crystal & symmetry & system & method & remark & result \\
\hline
in-plane migration of the substitutional Cl plus Rh-site vacancy pair along the Σ3 (111)[1-10] symmetric tilt boundary of RhAl with the CsCl structure & - & - & r2SCAN & not checked against measurements; a path might leave an antisite behind & barrier height for diffusive migration along [1-10] 1.91 eV; barrier height for diffusive migration along [11-2] 1.91 eV; migration barrier along the easiest direction, referenced to bulk -1.91 eV; migration barrier in the easiest direction minus the bulk's, plus the segregation energy -3.40 eV \\
diffusion of the interstitial C in bulk IrAl & - & - & r2SCAN & this method missed its lab check & E_m 0.23 eV \\
osmium (Os) & P63/mmc, no. 194 & vacancy-assisted bismuth migration, on the Os sublattice, in a pair with one Os vacancy & RPBE on r2SCAN geometries & not checked against measurements & E_m in the (001) plane 3.30 eV; upper bound on the migration barrier for three-dimensional diffusion 3.44 eV; maximum saddle-point energy of the dopant-moving jumps, with the lowest dopant–vacancy pair as zero 0.80 eV; solute–vacancy binding energy (positive = attractive) 1.24 eV \\
ruthenium monosilicide (RuSi) & Pm-3m, no. 221 & vacancy-assisted vanadium migration, on the Ru sublattice, in a pair with one Ru vacancy & PBEsol on r2SCAN geometries & not checked against measurements; an upper bound; activation energies built on it missed their lab check & migration barrier in all three dimensions 3.29 eV; maximum saddle-point energy of the dopant-moving jumps, with the lowest dopant–vacancy pair as zero 2.55 eV \\
hafnium (Hf) & P63/mmc, no. 194 & vacancy-assisted chromium migration, on the Hf sublattice, in a pair with one Hf vacancy & RPBE on r2SCAN geometries & not checked against measurements & E_m in the (001) plane 0.75 eV; upper bound on the migration barrier for three-dimensional diffusion 0.78 eV; maximum saddle-point energy of the dopant-moving jumps, with the lowest dopant–vacancy pair as zero 0.75 eV; solute–vacancy binding energy (positive = attractive) -0.02 eV \\
diffusion of the interstitial Al along the Σ3 (111)[1-10] symmetric tilt grain boundary in rock-salt TiN & - & - & PBEsol & not checked against measurements & barrier height for diffusive migration along [1-10] 1.65 eV; barrier height for diffusive migration along [11-2] 1.65 eV; migration barrier along the easiest direction, referenced to bulk -0.23 eV; migration barrier in the easiest direction minus the bulk's, plus the segregation energy -0.40 eV \\